When cyclo[CCHCHCHCHCH]* + O* → cyclo[CCCHCHCHCH]* + OH* on Ir(111) is calculated with harmonic transition-state theory on r²SCAN+rVV10//rev-vdW-DF2 (remark: the same calculation in rev-vdW-DF2 missed its lab check on barriers), the log10 of the forward reaction rate per site in s⁻¹ at unit coverages and 200 °C is -3.8, the log10 of the forward reaction rate per site in s⁻¹ at unit coverages and 300 °C is -0.7, the log10 of the forward reaction rate per site in s⁻¹ at unit coverages and 400 °C is 1.4 and the log10 kb (s⁻¹ per site, unit coverages) at 300 °C is 3.5.

We ran harmonic transition-state theory on rev-vdW-DF2 on CH3CCHCCH3(ads) → CH3CCHCCH2(ads) + H(ads) on RhAl(110) with mixed Al/Rh termination (remark: this method missed its lab check on barriers) and found that its log₁₀ of the forward rate constant kf (s⁻¹) at 200 °C is 9.1, its log₁₀ of the forward rate constant kf (s⁻¹) at 300 °C is 9.5, its log₁₀ of the forward rate constant kf (s⁻¹) at 400 °C is 9.7 and its log10 kb (s⁻¹ per site, unit coverages) at 300 °C is 7.7.

We ran harmonic transition-state theory on RPBE//rev-vdW-DF2 on CCHCHC* + O* -> CCHCC* + OH* on Rh (211) (remark: the barrier may be too low, as DFT didn't follow the whole path) and found that its log10 of the forward reaction rate per site in s⁻¹ at unit coverages and 200 °C is -2.6, its log10 of the forward reaction rate per site in s⁻¹ at unit coverages and 300 °C is 0.1, its log10 of the forward reaction rate per site in s⁻¹ at unit coverages and 400 °C is 2.1 and its log10 kb (s⁻¹ per site, unit coverages) at 300 °C is 3.9.

We ran harmonic transition-state theory on rev-vdW-DF2 on the reaction Al(C2H5)2* + IrF6* → Al(C2H5)2F* + IrF5* on Al/Ir-terminated IrAl(110) (remark: this method missed its lab check on barriers; the surface itself rearranges) and found that its log10 of the forward reaction rate per site in s⁻¹ at unit coverages and 200 °C is 12.7, its log10 of the forward reaction rate per site in s⁻¹ at unit coverages and 300 °C is 13.0 and its log10 of the forward reaction rate per site in s⁻¹ at unit coverages and 400 °C is 13.1.

When N(CH3)3* dissociation to CH3N(CH2)CH3* + H* at the (0001) surface of cobalt is calculated with harmonic transition-state theory on RPBE//rev-vdW-DF2, the log₁₀ of the forward rate constant kf (s⁻¹) at 200 °C is 2.9, the log₁₀ of the forward rate constant kf (s⁻¹) at 300 °C is 4.6, the log₁₀ of the forward rate constant kf (s⁻¹) at 400 °C is 5.8, the log10 kb (s⁻¹ per site, unit coverages) at 300 °C is 5.4 and the log₁₀ of the surface reaction probability per collision from the gas phase at 300 °C is -13.5.

When the splitting of RuCl2(CO)* into RuCl2* and CO* on the RuAl(100) surface with aluminum as the outermost layer is calculated with harmonic transition-state theory on RPBE//rev-vdW-DF2 (remark: the saddle has no imaginary mode on a rigid slab), the log₁₀ of the forward rate constant kf (s⁻¹) at 200 °C is -7.0, the log₁₀ of the forward rate constant kf (s⁻¹) at 300 °C is -3.4, the log₁₀ of the forward rate constant kf (s⁻¹) at 400 °C is -0.8 and the log10 kb (s⁻¹ per site, unit coverages) at 300 °C is 6.4.

When dissociation of adsorbed H2 into 2 adsorbed H atoms on Mo(110) at an O precoverage of 8.0 nm⁻² (periodic surface cell of 1.12 square nanometres) is calculated with harmonic transition-state theory on r²SCAN+rVV10//rev-vdW-DF2 (remark: the same calculation in rev-vdW-DF2 missed its lab check on clean surfaces' barriers; getting through the layer probably has a higher barrier), the log₁₀ of the forward rate constant kf (s⁻¹) at 200 °C is 12.9, the log₁₀ of the forward rate constant kf (s⁻¹) at 300 °C is 12.4, the log₁₀ of the forward rate constant kf (s⁻¹) at 400 °C is 12.1, the log10 kb (s⁻¹ per site, unit coverages) at 300 °C is 6.3 and the log10 of the reactive sticking coefficient at 300 °C, neglecting site blocking by the layer is -0.2.

When CH3N(C)CH2* dissociation to CH3N(C)CH* + H* at the (0001) surface of ruthenium is calculated with harmonic transition-state theory on RPBE//rev-vdW-DF2, the log₁₀ of the forward rate constant kf (s⁻¹) at 200 °C is 7.3, the log₁₀ of the forward rate constant kf (s⁻¹) at 300 °C is 8.4, the log₁₀ of the forward rate constant kf (s⁻¹) at 400 °C is 9.2 and the log10 kb (s⁻¹ per site, unit coverages) at 300 °C is 7.5.